Q: What does CCSD(T) (PySCF, basis: def2-TZVPD, threshold: 0.0001) give for the reaction of HF with (HO)2Si in an H-capped Si2O2 ring?
A: The energy change of the reaction is -1.665 eV.

Q: What does HSE06+SOC give for sample 4 of the Si0.5Ge0.5/amorphous Ti0.33(Si,Ge)0.67 junction with Si replaced by As at site 3 of plane 2 (neighbour shell of 1 Ti, 3 Ge and 1 Si)?
A: The E_seg relative to the bulk is -0.53 eV and the change in electron barrier height (ΔΦB,n) is -0.287 eV.

Task: estimate the r2SCAN (our DFT code, on a learned potential's structure, mesh ang: 15) result for a Σ27(115) grain boundary in Cu with substitutional S at the loose site (2-fold supercell).
Answer: segregation energy normalised per defect -0.72 eV and grain boundary energy per unit area 0.48 J/m^2

Q: What does r2SCAN (VASP) give for O2 on O-covered Pt(111) (θO = 3/4 ML) at a strain of +2%?
A: The O2 dissociation activation energy Ea is 1.37 eV, the energy of dissociative adsorption of O2 is 0.48 eV and the work function prior to adsorption of O2 is 6.40 eV.

Q: What does r2SCAN (VASP, on a learned potential's structure, cutoff ev: 450, mesh ang: 32, semicore: True) give for the O-doped Ru (10-14) GB (interstitial site 1)?
A: The segregation energy normalised per defect is -2.53 eV and the grain boundary energy per unit area is 0.4 J/m^2.

Task: estimate the HSE06+SOC result for sample 2 of the Sb-doped amorphous Ti0.50(Si,Ge)0.50 contact on Si0.5Ge0.5 (dopant replacing Si at film site 3, next to 7 Ti and 2 Si).
Answer: E_seg relative to the bulk -0.82 eV and change in electron barrier height (ΔΦB,n) 0.025 eV

Q: What does the mean of r2SCAN and BEEF-vdW give for chemisorbed O on 1 ML Mo/Ir(111) strained by +0.8%?
A: The adsorption energy E_ads of O at 1/4 monolayer is -4.32 eV, the adsorption-induced work-function shift ΔΦ at θ = 1/4 ML is -0.20 eV and the ΔE for exchanging the top two layers in the presence of oxygen is 0.63 eV atom⁻¹.

Q: What does r²SCAN give for a Σ11(332) grain boundary in Mo with C in hole 3 and C for its roomy atom and C for its tight atom?
A: The GB excess volume is 1.03 Å and the grain boundary specific resistivity is 1.295 fΩ m².